Computed values

| crystal | space group | case | method | remark | result |
|---|---|---|---|---|---|
| β-Si3N4 | P63/m | interstitial H next to interstitial O, net spin 0 μB at charge +1 and 1 μB at charge 0 | DFT-HSE06 | one charge is never the lowest (negative U); the carrier changes its orbital on the way; such barriers missed their lab check, and real ones can be far lower | Eb,p (classical, CC diagram, q = 0 before capture) 0.48 eV |
| wurtzite gallium nitride | - | complex formed by a vacant N site and a vacant Ga site, net magnetization 1 μB (q = +1), 0 μB (q = 0) | HISS | from an extrapolated curve; such barriers missed their lab check, and real ones can be far lower | Eb,p (classical, CC diagram, q = 0 before capture) 0.37 eV |
| IGZO | #10 | interstitial F, cation-ordered structure, total magnetic moment 3 μB for q = +2 and 2 μB for q = +1, metastable configuration at q = +1 | HISS | the same atoms are lower as another defect; such barriers missed their lab check, and real ones can be far lower | Eb,p (classical, CC diagram, q = +1 before capture) 0.13 eV |
| alpha-quartz silica | - | As substituting for O, N↑ − N↓ equivalent to 1 μB at q = +2 and 0 μB at q = +1, higher-lying local minimum at q = +1 | HISS | it has rearranged away from the named sites; a lower state was found; such barriers missed their lab check, and real ones can be far lower | Eb,p (classical, CC diagram, q = +1 before capture) 2.27 eV; activation barrier for capture of a hole at charge +1, Marcus model 2.01 eV |
| monoclinic HfO2 | P21/c | Na on Hf's site, net spin 1 μB at charge 0 and 0 μB at charge -1, in a metastable form at charge -1 | DD-r2SCAN | one vibration describes it poorly; the host also self-traps holes; from an extrapolated curve; such barriers missed their lab check, and real ones can be far lower | Eb,p (classical, CC diagram, q = -1 before capture) 0.08 eV |
| diamond cubic Si | Fd-3m | interstitial N, net spin 1 μB at charge 0 and 0 μB at charge -1, in a metastable form at charge 0 | DFT-r2SCAN | from an extrapolated curve; such barriers missed their lab check, and real ones can be far lower | Eb,p (classical, CC diagram, q = -1 before capture) 0.03 eV |
| 4H-silicon carbide | #186 | vacant Si site, Si k-site, spin moment 3 μB at q = -1, 2 μB at q = -2, not the ground-state structure at q = -1 but a metastable one | HISS | the carrier changes its orbital on the way; from an extrapolated curve; such barriers missed their lab check, and real ones can be far lower | electron capture barrier Eb (classical, CCD, initial charge state q = -1) 0.13 eV |